Simulation summary

## Hf3PbO8 (Immm, no. 71)
PBEsol results
highest Γ-point phonon frequency of the simulation cell: 754.1 cm-1

## half-Heusler HfPtGe (F-43m), +3.6% uniaxial strain along [001]
PET-OMAD-S (machine-learned potential) results
strain-induced change in total energy: 8.626 meV/atom
stress along the uniaxial loading direction (positive for tension): 4.064 GPa